[r2SCAN with semicore states] low-density amorphous InGaZnO4 (4.75 g/cm³), Ga atom (bonded to 4 O at 1.82 to 2.02 Å), quenched sample no. 2, free of defects (remark: such values missed their lab check; a learned potential made the glass): ⁷¹Ga NMR quadrupolar coupling parameter C_Q = 29.7 MHz
[r2SCAN meta-GGA] Ga2O3 with an amorphous structure, Ga atom (bonded to 5 O; 3.38 Å from the defect) at an O vacancy holding two H (charge 0; as two H on metals; the missing O was bonded to 3 Ga; nearest metals Ga at 1.8 Å, Ga at 1.8 Å, Ga at 2.5 Å, Ga at 3.1 Å and Ga at 3.5 Å) (remark: such values missed their lab check; a learned potential made the glass): ⁷¹Ga NMR quadrupolar coupling parameter C_Q = -15.3 MHz, quadrupolar asymmetry = 0.48
[HSE06 on r2SCAN geometries] amorphous In-Ga-Zn oxide (In:Ga:Zn = 1:3:2), Ga atom (bonded to 4 O; 3.05 Å from the defect) at interstitial H (charge -1; as a hydroxyl; nearest metals Ga at 2.4 Å, In at 2.7 Å, In at 2.8 Å, Ga at 3.1 Å and Zn at 3.4 Å) (remark: such values missed their lab check; a learned potential made the glass; metals trap two of the electrons, and in HSE06 such forms are almost never as stable as charge +1): ⁷¹Ga NMR quadrupolar coupling parameter C_Q = 11.2 MHz
[LAK on r2SCAN geometries] amorphous In-Ga-Zn oxide (In:Ga:Zn = 4:1:1), Ga atom (bonded to 4 O; to 5 O without the defect; 2.25 Å from the defect) at an O vacancy (charge +2; the missing O was bonded to 3 In and 1 Ga; nearest metals In at 2.2 Å, Ga at 2.2 Å, In at 2.4 Å, In at 2.7 Å and Zn at 3.0 Å) (remark: such values missed their lab check; a learned potential made the glass; includes a lasting rearrangement of the glass): ⁷¹Ga NMR quadrupolar coupling parameter C_Q = 29.3 MHz
[HSE06 on r2SCAN geometries] amorphous indium-gallium oxide (1:1 In:Ga), Ga atom (bonded to 4 O; 3.14 Å from the defect) at an O vacancy (charge 0; the missing O was bonded to 2 In and 1 Ga; nearest metals Ga at 1.5 Å, In at 1.7 Å, In at 2.7 Å, Ga at 3.1 Å and Ga at 3.2 Å) (remark: such values missed their lab check; a learned potential made the glass): ⁷¹Ga NMR quadrupolar coupling parameter C_Q = 11.8 MHz